DFT results

At the HSE06 (relaxed in HSE06) level, an interstitial H2O (molecular or as 2 OH) in low-density amorphous InGaZnO$_{4}$ (ρ = 5.53 g/cm³) (at a site beside a void where it rests at charge 0 as two hydroxyls, with O bonded to In at 2.11 Å, In at 2.16 Å, and O bonded to Ga at 1.89 Å, Zn at 2.02 Å, Fermi level at the conduction band minimum, against water vapour) (remark: a learned potential made the glass; not checked against measurements, and a related check on crystals missed; without dispersion; one site in one model) shows an energy required to form the defect in charge state 0 of -1.34 eV.

At the rev-vdW-DF2 level, dmap adsorbed on Ni-terminated δ-Ni2Si(100) (axes b < a < c) (dmap: 1-dimethylamino-2-propoxide) (remark: this method missed its lab check) shows a formation energy (gas-phase reference states: CH$_{4}$, H$_{2}$O, NH$_{3}$, H$_{2}$) of 2.61 eV.

At the RPBE//rev-vdW-DF2 level, atomic C adsorbed on Al/Ni-terminated NiAl(110) precovered with 4.3 CO per nm² (simulation cell of 0.94 nm² in the surface plane) (remark: the same calculation in rev-vdW-DF2 missed its lab check on clean surfaces) shows a formation energy with CH$_{4}$(g) and H$_{2}$(g) as reference states of 2.70 eV and an adsorption energy relative to that on the clean surface (positive = destabilized) of 0.30 eV.

According to r2SCAN meta-GGA, interstitial O in amorphous In-Zn-O with an In/Zn atomic ratio of 1/2 (at a site where it rests at charge 0 as a peroxide ion, with O bonded to In at 2.18 Å, In at 2.23 Å, In at 2.32 Å, and O bonded to Zn at 2.02 Å, Zn at 2.05 Å, Zn at 2.27 Å, Fermi level at the conduction band minimum, against ½O2) (remark: a learned potential made the glass; not checked against measurements, and a related check on crystals missed; a single hole may be bound too weakly; one site in one model; includes a lasting rearrangement of the glass; a lower form of another sort isn't counted) has an energy required to form the defect in charge state -1 of 0.41 eV.

According to optB88-vdW//rev-vdW-DF2, IrO(hfac) adsorbed on the Ir(211) surface (hfac: hexafluoroacetylacetonate) (remark: the same calculation in rev-vdW-DF2 missed its lab check) has an E$_{form}$ (ref. Ir(s), H$_{2}$O(g), CH$_{4}$(g), HF(g), H$_{2}$(g)) of 8.24 eV.

At the optB88-vdW//rev-vdW-DF2 level, CNH on the Co/Si-terminated (100) surface of CoSi (remark: the same calculation in rev-vdW-DF2 missed its lab check) shows a reaction energy to form it from the gases CH$_{4}$, NH$_{3}$ and H$_{2}$ of 1.62 eV.

At the HISS level, interstitial F in amorphous In-Ga-Zn oxide (In:Ga:Zn = 1:1:2) (at a site where it rests at charge -1 as a fluoride ion, with F bonded to Zn at 2.27 Å, In at 2.29 Å, In at 2.31 Å, Fermi level at the conduction band minimum, against ½F2) (remark: a learned potential made the glass; not checked against measurements; one site in one model) shows an energy required to form the defect in charge state -1 of -3.71 eV.

At the rev-vdW-DF2 level, CCCC/θ-CuAl$_{2}$(001) (Al-terminated) (remark: this method missed its lab check) shows a formation energy with CH$_{4}$(g) and H$_{2}$(g) as reference states of 7.26 eV.

According to RPBE//rev-vdW-DF2, CCCHCO_ads on ruthenium (10$\bar{1}$1) (remark: the same calculation in rev-vdW-DF2 missed its lab check) has a reaction energy to form it from the gases CH$_{4}$, H$_{2}$O and H$_{2}$ of 5.88 eV.

At the RPBE//rev-vdW-DF2 level, Ti(N(CH3)2)2(HCl)N adsorbed on N/Ti-terminated TiN(100) (remark: the same calculation in rev-vdW-DF2 missed its lab check; some starts fell apart, so it may be short-lived) shows an E$_{form}$ (ref. Ti(s), CH$_{4}$(g), NH$_{3}$(g), HCl(g), H$_{2}$(g)) of 6.10 eV.

At the RPBE//rev-vdW-DF2 level, MoF$_{2}$ on Si-terminated Mo$_{5}$Si$_{3}$(110) (remark: the same calculation in rev-vdW-DF2 missed its lab check) shows a formation energy E$_{f}$ with respect to solid molybdenum and gaseous HF and H$_{2}$ of -0.76 eV.

At the HSE06 hybrid DFT level, one added water molecule (whole or as two hydroxyls) in amorphous In-Ga oxide (In:Ga = 1:5) (at a site beside a void where it rests at charge 0 as two hydroxyls, with O bonded to Ga at 1.85 Å, Ga at 2.17 Å, and O bonded to Ga at 1.87 Å, Ga at 1.94 Å, Fermi level at the conduction band minimum, against water vapour) (remark: a learned potential made the glass; not checked against measurements, and a related check on crystals missed; without dispersion; one site in one model) shows an energy required to form the defect in charge state 0 of -0.38 eV.

At the RPBE//rev-vdW-DF2 level, CH3CCH2 adsorbed on N-terminated ε-TaN(10-11) (remark: the same calculation in rev-vdW-DF2 missed its lab check) shows a formation energy with CH$_{4}$(g) and H$_{2}$(g) as reference states of 2.50 eV.

At the r2SCAN+rVV10//rev-vdW-DF2 level, CH$_{2}$ adsorbed on CH$_{3}$-precovered Mo(110) with 7.1 CH$_{3}$ per nm² (simulation cell of 1.12 nm² in the surface plane) (remark: the same calculation in rev-vdW-DF2 missed its lab check on clean surfaces; the layer rearranges into a higher form than its reference, and a lower one may exist) shows a formation energy with CH$_{4}$(g) and H$_{2}$(g) as reference states of 0.77 eV and an adsorption energy relative to that on the clean surface (positive = destabilized) of 0.58 eV.

According to r2SCAN+rVV10//rev-vdW-DF2, AlH(iPr-amd) adsorbed on Cu(111) (iPr-amd: N,N'-diisopropylacetamidinate) (remark: the same calculation in rev-vdW-DF2 missed its lab check) has an E$_{form}$ using solid Al and CH$_{4}$, NH$_{3}$ and H$_{2}$ gases as references of 4.85 eV.

According to r2SCAN+rVV10//rev-vdW-DF2, SiBr on (131)-oriented C54 TiSi$_{2}$ with a mixed Si/Ti terminating layer (crystal axes chosen so that a < b < c) (remark: the same calculation in rev-vdW-DF2 missed its lab check; some starts fell apart, so it may be short-lived) has a reaction energy to form it from the gases SiH$_{4}$, HBr and H$_{2}$ of -1.40 eV.